DFT results

Calculations on PdPtTe4 [P2/m] with r2SCAN+rVV10 yield an elastic stiffness constant C46 of -13.7 GPa.

With DFT-r2SCAN, we obtain for tetragonal SnZrAg2 [P4/mmm] an elastic stiffness constant C11 of 144 GPa, an elastic stiffness constant C12 of 117 GPa, an elastic stiffness constant C13 of 72.4 GPa, an elastic stiffness constant C33 of 122 GPa, an elastic stiffness constant C44 of 43.2 GPa and an elastic stiffness constant C66 of 88.7 GPa.